Simulation summary

Mn(C4H4N2)2(SeCN)2 [C2/m]; r²SCAN+rVV10; largest sphere-integrated spin magnetic moment 4.10 Bohr magnetons
CaMgIn [P-62m]; r2SCAN meta-GGA; optical absorption per unit volume of a small spherical particle in water between 400 and 700 nm 18 μm²/μm³; optical absorption per unit volume of a small spherical particle in water between 700 and 1350 nm 3.2 μm²/μm³
trigonal Pu(HPO₃)₂ [#164]; r²SCAN+rVV10; me* (DOS) 29 m_0; effective density of states for electrons at T = 300 K 3.8e+21 cm^-3; energy offset of the next same-spin conduction band 0.18 eV; valence-band density-of-states effective mass 38 m_0; 300 K effective density of valence-band states NV 6e+21 cm^-3; ΔE to next VB (same spin) 0.00 eV
monoclinic YMg₂Au₂ [#11]; r2SCAN meta-GGA; ε2 at 0.5 eV excluding the intraband (Drude) term 118; ε2 at 0.75 eV excluding the intraband (Drude) term 57; ε2 at 1 eV excluding the intraband (Drude) term 33; ε2 at 1.25 eV excluding the intraband (Drude) term 22; ε2 at 1.5 eV excluding the intraband (Drude) term 18; ε2 at 2 eV excluding the intraband (Drude) term 13
WCo2Pt [I-4m2]; r2SCAN meta-GGA; modulus of elasticity in shear 119 GPa; E-modulus 308 GPa; negative ratio of transverse to axial strain 0.30; mass per unit volume 15.8 g/cc; bulk modulus 252 GPa; universal elastic anisotropy (AU) 1.4
La4GeBiN [Cmcm]; r²SCAN+rVV10; relative change in magnetic moment per unit volumetric strain, (dM/M)/(dV/V) 1.15; bulk modulus 63.5 GPa
orthorhombic SrMg₂Cu [#63]; r2SCAN meta-GGA (remark: metallic, and in good metals electrons carry most of the heat); ratio of bulk to shear moduli (K/G) 1.76; longitudinal acoustic velocity 4.22 km s⁻¹; transverse sound velocity 2.40 km s⁻¹; average speed of sound 2.67 km s⁻¹; Debye characteristic temperature 271 K; lower limit of lattice thermal conductivity 0.58 W/(m K)
orthorhombic UScPo₃ [#63]; r²SCAN+rVV10; volume 32.5 Å^3/atom
orthorhombic Cs₂AuTaSe₄ [#70]; r²SCAN+rVV10; formation energy -1.07 eV/atom
trigonal NiNpCl₆ [#162]; r²SCAN+U+rVV10; largest sphere-integrated spin magnetic moment 2.86 Bohr magnetons
monoclinic MnSb₂O₆Se [#15]; r²SCAN+U; shortest O–Se distance 1.68 angstrom; shortest Sb–O distance 2.01 angstrom; shortest Mn–O distance 2.05 angstrom
orthorhombic Ca₂Zn₃Sn₆ [#63]; r2SCAN meta-GGA; mean Bader atomic volume of calcium 15.2 Å^3; mean Bader atomic volume of zinc 18.9 Å^3; mean Bader atomic volume of tin 30.5 Å^3